Calculated properties

Task: estimate the PET-OMAD-S (machine-learned potential) result for Lu2Ru2GeSi in Pmn21.
Answer: enthalpy of formation -0.83 eV atom⁻¹

Q: What does r2SCAN+rVV10 give for cubic PZO in Pm-3m?
A: The enthalpy of formation is -2.71 eV atom⁻¹.

Q: What does DFT-PBE give for CoNi6Al in P4/mmm?
A: The enthalpy of formation is -0.20 eV atom⁻¹.

Task: estimate the revTPSS result for LaYAl2O6 in I-42m (remark: doubtful: it includes the strain energy of another functional's geometry).
Answer: enthalpy of formation -3.39 eV atom⁻¹